Simulation summary

compound & case & theory & remark & result \\
\hline
In$_2$O$_3$ (amorphous) & O atom (bonded to 3 In; 3.03 Å from the defect) (the higher in shift of 2 such) at an O vacancy (charge 0; the missing O was bonded to 4 In; nearest metals In at 1.6 Å, In at 1.8 Å, In at 2.2 Å, In at 2.5 Å and In at 3.6 Å) & DFT-r2SCAN & not checked against measurements; a learned potential made the glass; with the core hole its sign may differ & initial-state O 1s binding energy relative to the average for oxygen in the defect-free film 0.01 eV; O 1s binding energy shift in the initial-state approximation, relative to the same atom without the defect 0.04 eV \\
bare Mo(110) slab & reaction Hf(NMe2)4 → C8H23HfN4* + H* (by C-H scission; Hf(NMe2)4 = tetrakis(dimethylamido)hafnium) at a full inhibitor layer of acetic acid (bound by AcOH → C2H3O* + O* + ½ H2; 3.9 per nm²), at a gas pressure of 10 Pa, in a 1.54 nm² simulation cell & transition-state theory on optB88-vdW//r²SCAN+rVV10 & not checked against measurements; with estimated vibrations & Arrhenius parameter E$_a$ for the rate constant from the adsorbed state at 250 °C 0.78 eV; log10 of the forward rate constant from the adsorbed state (s⁻¹) at 250 °C 1.6; base-10 logarithm of the reactive sticking coefficient, 250 °C -8.2 \\